Simulation summary

Q: What does transition-state theory on HSE06-D3(BJ)//r2SCAN+rVV10 with a ωB97M-V cluster correction give for the reaction H* + Cl* → HCl(g) (recombinative desorption) at the two atoms of one dimer (Ge-H and Sn-Cl) on Ge(001)-(2×1) with all other surface sites capped by H (slab model with a 2.56 nm² lateral cell) (remark: r2SCAN+rVV10 missed its lab check on barriers; the products lie above the transition state)?
A: The log₁₀ of the first-order rate constant for barrier crossing at 300 °C, in s⁻¹ is -3.7, the log₁₀ of the first-order rate constant for barrier crossing at 400 °C, in s⁻¹ is -1.2 and the log₁₀ of the first-order rate constant for barrier crossing at 500 °C, in s⁻¹ is 0.6.

Q: What does ωB97M-V//ωB97X-D3(BJ) give for gaseous Mo(C4H6)(CO) (name: (butadiene)(carbonyl)molybdenum)?
A: The S–T gap E_triplet − E_singlet (without ZPVE) is 0.25 eV.

Q: What does one-shot HSE06 on r2SCAN+rVV10 orbitals and geometries give for a free-standing (101) film of 2 cation layers cut from tetragonal (P42/nmc) HfO2 (indexed on a 3.6 × 3.6 × 5.2 Å cell, with 4 H2O taken up on each face per 45 Å² cell) (remark: not checked against measurements; it may have no barrier to the lower form; sensitive to the arrangement of H; only metastable)?
A: The ionisation energy change ΔIE from the bare film (bulk band-edge reference, two-face average) is -1.85 eV.

Task: estimate the r²SCAN result for an As-for-O substitution in anatase TiO2 (space group I4_1/amd).
Answer: Bader charge of the As atom in charge state +7 2.91 e, Bader charge of the As atom in charge state +5 1.78 e and Bader charge of the As atom in charge state -1 -0.73 e